Computed values

A (10-10) slab of CrAuTe2 (No. 166) (3.4 Å thick) was studied in DFT (PBEsol), where its mean distance to the nearest neighbour equals 2.566 Å, its distance between the film's outermost nuclei equals 3.715 Å and its shortest distance between two atoms equals 2.548 Å.
A neutral missing Ir atom (VIr) (next to 6 Ir and 6 Ru) in Ir5Ru4 (No. 139) (27-atom cell, Ru-rich growth conditions) was studied in HSE06 hybrid DFT (remark: doubtful: it includes the strain energy of another functional's geometry), where its defect formation energy equals 3.00 eV.
A neutral missing Nb atom (VNb) in a sheet of Sn2NbS6 (36 atoms per supercell) was studied in r2SCAN+D3(BJ)-ATM, where its density of states within about 0.4 eV of the Fermi level equals 0.394 states/eV per atom.
Zn substituting for Al in Ni3CuAl4 (Im-3m) (1 in 16) was studied in HSE06 hybrid DFT, where its density of states within about 0.4 eV of the Fermi level equals 0.268 states/eV per atom.
Within DFT (PBEsol), In on the Sn site (InSn) in orthorhombic SnSrO3 (No. 62) (25% In-doped) (remark: doubtful: the moment doesn't fit the electron count, so bands are partly filled on this k-mesh) is found to have a net spin moment of the cell of 0.803 μB and a largest spin moment on one atom of 0.084 μB.
A neutral missing Ga atom (VGa) (site 2 of 3) in Ga3In3S2Se4 (No. 156) (36 atoms per supercell) was studied in HSE06+D3(BJ) (remark: doubtful), where its net spin moment of the cell equals 0.500 μB and its largest spin moment on one atom equals 0.043 μB.
A neutral N-on-C antisite defect (NC) (site 2 of 2) in Nb5C4N (No. 166) (40 atoms per supercell) was studied in r2SCAN meta-GGA, where its density of states within about 0.4 eV of the Fermi level equals 0.376 states/eV per atom.
Within r2SCAN+D3(BJ), Tl2SrO2 (No. 166) is found to have a lattice constant a of 3.603 Å and a lattice constant c of 27.58 Å.
Within BEEF-vdW, a (101) slab of CoFe2B2 (No. 127) (6.3 Å thick) is found to have a work function of 4.82 eV.
Within DFT (PBEsol), Pb on the Nb site (PbNb) (5-fold site) in Nb5Ba2O9 (No. 123) (1 out of 10) is found to have a substitution energy of 5.38 eV.
Within HSE06+D3(BJ), a neutral Sn-on-Pt antisite defect (SnPt) (site 2 of 3) in Pt3SnS4Se4 (No. 156) (36 atoms per supercell) is found to have a theoretical widest gap near the Fermi level of 0.612 eV and a theoretical gap between filled and empty levels of 0.612 eV.
Within r2SCAN+SOC, the (010) surface of LaAsP (P21/c) (13.4 Å film) (remark: doubtful: it includes the strain energy of another functional's geometry) is found to have a surface energy of 0.80 J/m².
The (0001) surface of Zn4Al3 (P63/m) (11.5 Å film) was studied in HLE17, where its work function equals 4.55 eV.
A freestanding sheet of MnCa2Br6 was studied in r2SCAN meta-GGA, where its largest spin moment on one atom equals 4.632 μB.
Within r2SCAN+D4+SOC, the (11-20) surface of HgZnSeTe (P3m1) (8.6 Å film) (remark: doubtful: it includes the strain energy of another functional's geometry) is found to have a surface energy of 0.22 J/m².
A (101) slab of GaRu3Ti2 (No. 123) (11.5 Å thick) was studied in optPBE-vdW, where its theoretical band gap equals 0.00 eV.